Computed values

Ba₂InNbO₆ (P4/mmm) (at 4.5 GPa) was studied in DFT (PBEsol), where its average volume per atom equals 13.8 Å³ per atom.
ordered Sc₀.₅In₀.₅N (R-3m) was studied in PET-OMat-S (machine-learned potential), where its frequency of the lowest Γ-point optical mode (negative values denote imaginary frequencies) equals 131.2 cm^-1.
ordered PbZr₀.₅Ti₀.₅O₃ (I4/m) was studied in mBJ, where its calculated band gap Eg equals 2.75 eV.
Within MACE-MPA-0 (machine-learned potential), AlC₄CrTi₆ (P-6m2) (ε_biax = +0.5% in the (0001) plane) is found to have an average volume per atom of 12.6 Å³ per atom.
GeHfO₇Sc₂ (Cm) was studied in DFT (PBE), where its average volume per atom equals 13.9 Å³ per atom.
Within DFT (PBEsol), ordered HfSn₀.₅Si₀.₅O₄ (I-4m2) (ε_biax = +1% in the (001) plane) is found to have an E(ε) − E(0) of 2.577 meV atom⁻¹ and a mean in-plane stress σ∥ (positive = tensile) of 3.430 GPa.
Ag₂O₄PbTi (P-3m1) (at 4 GPa) was studied in r2SCAN meta-GGA, where its DOS within ~0.2 eV of EF equals 0.346 states/eV per atom, its DOS spin polarization near EF equals 28.37 % and its largest atomic spin magnetic moment equals 0.561 μ_B.
VCuBr2F (P2/m) (at 10 GPa) was studied in HSE03, where its largest atomic spin magnetic moment equals 2.641 μ_B.
NiO₃Sn (R3c) was studied in rigid-ion Morse (force field) (remark: without LO-TO splitting), where its ω_max(Γ) equals 797 cm^-1.
ReS₂Se₂Ta (P-6m2) was studied in r2SCAN meta-GGA, where its net magnetic moment μ equals 0.08 Bohr magnetons per atom.
Within r2SCAN meta-GGA, AlO₄Ta (Cmc2₁) (+2.25% [001]/[010] shear strain) (remark: doubtful) is found to have an effective mass of electrons of 2.30 m0.
In experiments on CuAl (η, C2/m), the density is 5.31 g/cm³. CuAl (P-6m2) was studied in DFT (PBE), where its mass density equals 5.470 g/cm^3, its average distance from each atom to its closest neighbor equals 2.602 Å, its cell parameter a equals 2.785 Å, its c-axis lattice parameter equals 4.092 Å and its average distance from the Cu site to its 12 nearest neighbors equals 2.693 Å.
Within MACE-MPA-0 (machine-learned potential), Al₂Ga₃InN₆ (P3m1) is found to have an elastic stiffness constant C44 of 74.25 GPa, a νH of 0.264, an empirical-model Hv of 13.71 GPa, a longitudinal sound velocity vl (polycrystalline) of 7.289 km/s, a vt (polycrystal) of 4.125 km/s and a Debye temperature from elastic constants of 596.8 K.
AlGa₂In₃P₆ (P3m1) was studied in GFN1-xTB (tight binding), where its elastic stiffness constant C44 equals 24.23 GPa, its νH equals 0.310, its empirical-model Hv equals 4.586 GPa, its longitudinal sound velocity vl (polycrystalline) equals 5.244 km/s, its vt (polycrystal) equals 2.751 km/s and its Debye temperature from elastic constants equals 317.4 K.
Within DFT (PBE), CoMoNbRu (Pmmm) is found to have a DOS within ~0.2 eV of EF of 1.067 states/eV per atom and a ⟨vF⟩ of 4.493 10⁵ m/s.
lithium niobate-type FeO₃Ti was studied in rSCAN, where its net magnetic moment μ equals 0.80 Bohr magnetons per atom.